{"compound": "tetragonal Bi3Mg4K", "space_group": "#123", "method": "DFT-LDA", "ΔH_f [eV per atom]": -0.4}
{"compound": "tetragonal BiAuOSe", "space_group": "#129", "method": "DFT-LDA", "ΔH_f [eV per atom]": -0.7}
{"compound": "monoclinic MgCa3PAsI2", "space_group": "#6", "method": "DFT-LDA", "ΔH_f [eV per atom]": -1.5}
{"compound": "CaAu2GaGe", "space_group": "I4mm", "method": "HSE06 hybrid DFT", "ΔH_f [eV per atom]": -0.5}
{"compound": "monoclinic NiRh2CoLa2", "space_group": "#12", "method": "MACE-MPA-0 (machine-learned potential)", "ΔH_f [eV per atom]": -0.5}
{"compound": "tetragonal AgBaO2", "space_group": "#123", "method": "BEEF-vdW", "ΔH_f [eV per atom]": -1.5}
{"compound": "Pd3AgCu2", "space_group": "P4/mmm", "method": "HSE06 hybrid DFT", "ΔH_f [eV per atom]": -0.2}
{"compound": "orthorhombic In5PSb4", "space_group": "#44", "method": "MS-PBEl", "remark": "doubtful: it includes the strain energy of another functional's geometry", "ΔH_f [eV per atom]": -0.1}